DFT results

## RuTaHf2 [P4/mmm], (110) facet, d_slab = 6.8 Å
GGA-PBEsol results
surface energy γ: 2.28 J/m^2

## NiCoSi2 [Pmc21]
r²SCAN results
V/N: 11.7 A^3/atom

## In3AuSr3Ge2 [P-62m], (10-10) facet, d_slab = 6.5 Å
BLYP results
near-Fermi-level density of states (DOS, window half-width ≈ 0.2 eV): 1.017 states/eV per atom

## Al5Ga [P-3m1], (10-10) facet, d_slab = 4.9 Å
r²SCAN results
mean nearest-neighbor separation: 2.686 Å
film thickness (nucleus to nucleus): 4.595 Å
smallest interatomic separation: 2.626 Å

## Bi2RuZr6 [P31m], Ti_Zr center (13-fold site), 1 of 18 replaced
LDA results
remark: doubtful: it includes the strain energy of another functional's geometry
substitution energy E_sub: 0.60 eV

## RhCu2Al4 [Cmmm], Ag substituting for Cu, 1 in 8
HSE06 results
near-Fermi-level density of states (DOS, window half-width ≈ 0.4 eV): 0.187 states/eV per atom

## 4Hb-tantalum diselenide, Au_Ta center (site 2 of 2), 1 of 12 replaced
HISS results
near-Fermi-level density of states (DOS, window half-width ≈ 0.4 eV): 0.413 states/eV per atom

## Au3Rh2Y3, (10-10)-oriented film, ca. 12 Å thick, in the ordered crystal's own setting, outermost Rh sites occupied by Pd
BEEF-vdW results
vacuum work function: 3.63 eV

## AlIn2Sb3 [Imm2], (010) facet, d_slab = 13.6 Å
HSE06@PBE results
calculated direct gap Eg,dir: 1.325 eV

## Cu8CaAs4 [I4/m], As_Cu[0] center (9-fold site), 26-atom cell, chemical potentials of the pure elements
r²SCAN results
energy of formation: 1.52 eV

## Sc3Mn2IrSnGe2 [Amm2]
BLYP results
remark: doubtful: it includes the strain energy of another functional's geometry
E_mix (ref. Sc3Mn2IrGe3 and Sc3Mn2IrSn3, both Amm2): 19.68 meV per atom

## GaRh2YSi [P4/nmm], Hf_Y center, 1 of 8 replaced
r²SCAN results
a-axis lattice constant: 4.003 Å
c-axis lattice parameter: 10.47 Å
mean dopant–neighbour distance over the 16 closest atoms: 3.127 Å
change in cell volume per atom: -0.929 %

## Ir5Ti4Sc [P4/mmm], (110) facet, d_slab = 8.3 Å
HSE06 results
remark: doubtful
near-Fermi-level density of states (DOS, window half-width ≈ 0.2 eV): 0.438 states/eV per atom

## Ti2FeSi2 [P4/mbm]
r2SCAN+rVV10 results
V/N: 13.9 A^3/atom

## Mn2TaGe [Fm-3m], (110) facet, d_slab = 4.2 Å
GGA-PBEsol results
magnetic moment: 0.75 Bohr magnetons per atom

## ordered BeHg0.5Zn0.5S2 [Cm], (010) facet, d_slab = 7.3 Å
MACE-MPA-0 (machine-learned potential) results
surface energy γ: 0.19 J/m^2

## RuIr5Ta2Si4 [I4/mmm]
HISS results
calculated energy gap: 0.00 eV

## Sc4AsSe4 [I4/m]
PET-OMat-S (machine-learned potential) results
V/N: 22.6 A^3/atom

## MoV3 [Immm], (010) facet, d_slab = 12.8 Å
r2SCAN+rVV10 results
near-Fermi-level density of states (DOS, window half-width ≈ 0.2 eV): 1.359 states/eV per atom

## Co12Y2P7 [P-6], S_P center (site 1 of 3), 1 of 14 replaced
r²SCAN results
mean dopant–neighbour distance over the 3 closest atoms: 2.077 Å

## antiperovskite Sr3GeO [Pnma], (100) facet, d_slab = 7.1 Å
r²SCAN results
surface energy γ: 0.60 J/m^2

## cerium antimonide [Fm-3m], (001) facet, d_slab = 15.7 Å
r²SCAN results
near-Fermi-level density of states (DOS, window half-width ≈ 0.2 eV): 1.003 states/eV per atom
highest spin magnetic moment among all atomic sites: 0.997 μB

## Zn6Au3AgRh2 [I4mm]
PET-OMAD-S (machine-learned potential) results
formation energy: -0.30 eV per atom

## Cr4Nb4CN3 [Amm2], Cr_Nb[0] center (next to 5 N), supercell of 24 atoms
r²SCAN results
remark: doubtful
average displacement of first-nearest-neighbor atoms away from the defect site: -0.054 Å
max. displacement of host atoms: 0.062 Å

## RhCa2F8 [C2/m], (001) facet, d_slab = 4.2 Å
r²SCAN results
calculated energy gap: 0.53 eV

## BaMnAs2O8 [C2/m]
HSE06 results
remark: not the ground state
calculated largest spacing between adjacent energy levels near the Fermi level: 3.217 eV
calculated highest occupied to lowest unoccupied eigenvalue gap: 3.217 eV
highest spin magnetic moment among all atomic sites: 2.700 μB

## TlHgInBr3Cl3 [P1]
r²SCAN results
θD from elastic constants: 102.8 K

## La2Zn3Al6 [P-62m]
r²SCAN results
near-Fermi-level density of states (DOS, window half-width ≈ 0.4 eV): 0.281 states/eV per atom

## Hf3TaS4Se4 [Cm], neutral Se-on-S antisite (site 2 of 4), 24-atom cell
rVV10 results
near-Fermi-level density of states (DOS, window half-width ≈ 0.4 eV): 0.293 states/eV per atom

## Fe2ZrBa3O9 [P-3m1], K_Ba center (site 2 of 2), 1 of 9 replaced
r²SCAN results
remark: doubtful: the cells may differ in a second way, such as a distortion that only some of them made, so their differences needn't come from the stated change
a-axis lattice constant: 5.704 Å
c-axis lattice parameter: 6.994 Å
mean dopant–neighbour distance over the 12 closest atoms: 2.889 Å
change in cell volume per atom: 0.954 %

## Ni4TiHf2Ge4 [Immm], Ni_Ge[0] center (9-fold site), 33-atom cell, chemical potentials of the pure elements
SevenNet-l3i5 (machine-learned potential) results
energy of formation: 0.95 eV

## NiY2N2 [I4/mmm], Mn_Ni center, 1 of 5 replaced
HSE06 results
near-Fermi-level density of states (DOS, window half-width ≈ 0.4 eV): 0.132 states/eV per atom
spin polarisation in the vicinity of the Fermi level: -43.20 %
net spin magnetic moment per cell: 3.321 μB
highest spin magnetic moment among all atomic sites: 3.514 μB